Computed values

Q: What does one-shot HSE06 on r2SCAN+rVV10 orbitals and geometries give for a free-standing (110) film of 4 cation layers cut from rutile (P42/mnm) TiO2 (at -2% biaxial strain, bare) (remark: not checked against measurements; these methods wrongly put other TiO2 phases below rutile)?
A: The energy relative to the bulk rutile (P42/mnm) phase without strain is 150.5 meV per cation and the energy of the equally strained crystal that it was cut from relative to the bulk rutile (P42/mnm) phase without strain is 42.2 meV per cation.